Calculated properties

- MgAl2Te4 (space group Ama2): r²SCAN speed of sound (shear waves, polycrystal) 1.950 km s⁻¹, ΘD (elastic) 201.6 K
- C2HgN2Se2 (space group P2_1/c), uniaxial strain ∥ [010]: -2%: HSEsol computed Eg (direct) 3.282 eV
- BaCaAg2As2 (space group P-3m1), uniaxial strain ∥ [11-20]: -0.75%: evGW0@r²SCAN computed Eg (direct) 0.321 eV
- ZnAs2F12 (space group P-1), at a pressure of 4.5 GPa: HSE06+BSE lowest direct exciton binding energy 2.412 eV, spectral position of the lowest-energy bright exciton 5.474 eV, refractive index at 589 nm including excitonic effects 1.582
- dicalcium magnesium disilicate (Ca2MgSi2O7) (space group P-42_1m): HSE absorption edge at α = 10 μm⁻¹ 7.544 eV, spectral reflectance at 589 nm 5.683 %, n at 589 nm 1.626, k (589 nm) 0.000, n at 193 nm 1.833, k (193 nm) 0.000; vs experiment: refractive index 1.633 (akermanite, at 589 nm)
- AuTePSe (space group R3m): SCAN+rVV10 ΔEf 0.16 eV atom⁻¹
- Cu2ZnGeTe4 (space group I-42m), +1% biaxial strain in the (110) plane: r²SCAN strain perpendicular to the (110) plane -0.702 %
- La4Ni6Au2SiGe7 (space group I-42m): SevenNet-0 (machine-learned potential) ΔEf -0.71 eV atom⁻¹